## Ca<sub>2</sub>CuIrO<sub>6</sub> (P-1)
r2SCAN+U results
formation energy: -1.91 eV/atom

## BaBiF<sub>7</sub> (P2<sub>1</sub>/c)
r²SCAN results
electrons per atom (filled shells, Ba 5p): 6.0
band centre from the valence band top (filled shells, Ba 5p): -8.39 eV
electrons per atom (filled shells, Bi 6s): 1.0
band centre from the valence band top (filled shells, Bi 6s): -7.97 eV
electrons per atom (filled shells, Bi 6p): 0.8
band centre from the valence band top (filled shells, Bi 6p): -3.58 eV